DFT results

When a C atom (bonded to H and 2 C) of intact adsorbed hexafluoroacetylacetone (enol) on fluorinated monoclinic HfO2(001) surface with 7.6 bridging F atoms per nm² (surface coverage 0.95 nm⁻²) is calculated with HSE06 ΔSCF on r²SCAN+rVV10 geometries (remark: its lab check passed, but had no case like this; one of several forms of this termination; the surface is metastable, as it has a lower form; at best metastable, as a reacted form is lower), the core-level C 1s binding energy (from the vacuum level of the adsorbate-free surface, calibrated to one measured line) is 290.12 eV. When a C atom (in C5H5MgO3; bonded to H and 2 C; C-C 1.34 to 1.49 Å) of the adsorbed product of the step O-Mg(C5H5)* + O3 → O-Mg(C5H5O3)* (earlier: MgCp2 binds at O-H and loses Cp as CpH) on α-cristobalite SiO2(101) with 4.9 single silanols per nm² (coverage 0.61 per nm²) is calculated with r²SCAN ΔSCF on r²SCAN+rVV10 geometries (remark: its lab check passed, but had no case like this; the product may have lower forms), the core-level C 1s binding energy (from the vacuum level of the adsorbate-free surface, calibrated to one measured line) is 288.58 eV.